{"formula": "a-InGaZnO4 (cooling rate 270 K/ps)", "case": "In atom (bonded to 5 O at 2.07 to 2.32 Å), undefected host, quenched structure no. 6", "xc": "DFT-r2SCAN", "remark": "such values missed their lab check, which had only other elements; a learned potential made the glass", "C_Q (e²qQ/h) of ¹¹⁵In [MHz]": -283, "electric field gradient asymmetry parameter": 0.70}